DFT results

Task: estimate the r2SCAN on HSE06 geometries result for the nitrogen-vacancy pair (N_{C}–Va_{C}) in 3C-silicon carbide (3C polytype, charge 0, spin 1/2, about Cs symmetry, nucleus: C with 4 Si at 1.87 to 2.02 Å, 3.43 Å from the atom with the most spin, mean of 2 alike).
Answer: net spin on the atom (in its Voronoi cell) 0.051 electrons

Task: estimate the PBE0-D3(BJ)//ωB97X-D3(BJ) result for the gas-phase dissociative electron attachment e⁻ + SiH3(hfac) → SiH2(hfac) + H⁻ (hfac: hexafluoroacetylacetonato) (remark: not checked against measurements).
Answer: thermochemical threshold energy at 0 K 0.92 eV

Q: What does r2SCAN+rVV10 give for antipolar orthorhombic (Pbca) HfO2 with Y on 6.25% of the cation sites and compensating vacancies on 1.56% of the O sites, with the dopants filling adjacent cation planes in turn, normal to the polar phase's b axis (fully relaxed Hf30Y2O63 supercell)?
A: The volume per cation site is 33.26 Å³.

Task: estimate the optB88-vdW//rev-vdW-DF2 result for MoO(NH)Cl3* dissociation to MoOCl3* + NH* on β-Mo2N(001) (Mo/N termination) (remark: this method puts whole depositions too far uphill).
Answer: reaction energy (each species adsorbed separately) -0.70 eV